Crystal & Symmetry & System & Theory & Surface energy [J/m2] \\
\hline
La$_2$MnHfO$_6$ & P2$_1$/c & (11-2) facet & r2SCAN+U & 1.17 \\
covellite copper monosulfide & P6$_3$/mmc & (10-10) facet & DFT-r2SCAN & 0.47 \\
ZnAl2SnN4 & I-42m & (110) surface & DFT-r2SCAN & 2.09 \\
Ca$_3$GaN & Pm-3m & (211) facet & DFT-r2SCAN & 0.77 \\
Be$_3$H$_2$F$_4$ & C2 & (111) facet & r2SCAN+rVV10 & 0.71 \\
Ag$_3$TaS$_4$ & Pnma & (011) facet & r2SCAN+rVV10 & 0.35 \\
BaHg$_5$ & P6/mmm & (10-12) facet & DFT-PBEsol & 0.44 \\
MgAl2S4 & Fd-3m & (310) surface & DFT-r2SCAN & 0.60 \\
diindium pentatelluride(I) & - & (010) facet & r2SCAN+rVV10 & 0.32 \\
MgAl$_3$As$_3$Te & Pmn2$_1$ & (120) facet & DFT-r2SCAN & 0.52 \\
AgGaGeSiP$_4$ & I-4 & (102) facet & r2SCAN+rVV10 & 0.96 \\
CaH2 & P42/mnm & (310) surface & DFT-r2SCAN & 0.49 \\
MgAl$_3$ & R-3m & (10-17) facet & DFT-PBEsol & 0.85 \\
calcium metatantalate & P-31m & (11-22) facet & DFT-r2SCAN & 0.98 \\
Cu$_2$Ta$_4$O$_{11}$ & C2/c & (111) facet & r2SCAN+U & 1.17 \\
C15 HfMo$_2$ & - & (110) facet & DFT-r2SCAN & 2.94 \\